Computed values

We ran rev-vdW-DF2 on olivine LiFeAsO4 [Pnma, no. 62] (remark: doubtful: it includes the strain energy of another functional's geometry) and found that its formation enthalpy is -1.51 eV per atom. We ran Stillinger-Weber (force field) on hexagonal HgS [P63mc, no. 186] and found that its Hill-averaged shear modulus G_H is 24.23 GPa, its Hill Young's modulus E_H is 65.02 GPa, its elastic stiffness constant C11 is 102.7 GPa, its elastic stiffness constant C12 is 53.98 GPa, its elastic stiffness constant C13 is 48.96 GPa and its elastic stiffness constant C33 is 107.7 GPa. When tetragonal Y2VPO8 [I-4m2, no. 119] (-2% (001) biaxial strain) is calculated with r2SCAN, the strain energy is 8.952 meV per atom and the mean in-plane normal stress in the tension-positive convention is -5.633 GPa. We ran PBEsol on GeSi2O6 [C222] (-0.8% uniaxial strain along [001]) and found that its calculated energy band gap is 4.42 eV. We ran PBE0@PBE on an ultrathin sheet of Bi2Te2Se and found that its calculated direct gap E_g,dir is 2.257 eV. When an ultrathin sheet of As4P3I3 is calculated with HSE06@PBE, the calculated direct gap E_g,dir is 0.637 eV. When tetragonal Ag4SbAs [P4mm, no. 99] is calculated with r2SCAN, the DOS near E_F (about ±0.2 eV) is 0.411 states/eV per atom. We ran PBEsol on hexagonal Co2OS [P-6m2, no. 187] (10 GPa) and found that its DOS near E_F (about ±0.2 eV) is 0.562 states/eV per atom and its mean magnitude of the group velocity on the Fermi surface is 1.980 10⁵ m/s. We ran PBE on Bi2YScO6 [P3m1] and found that its formation enthalpy is -2.25 eV per atom. When an ultrathin sheet of As2Te3 is calculated with PBEsol, the conduction band minimum below the vacuum level is 4.14 eV. We ran PET-OMat-S (machine-learned potential) on MgCdCu2O4 [P4mm] and found that its mean atomic volume is 14.5 Å3/atom. When trigonal GeSiC2 [P3m1, no. 156] (+3.6% (11-20) biaxial strain, out-of-plane dimension fixed) is calculated with GFN1-xTB (tight binding), the calculated energy band gap is 2.53 eV.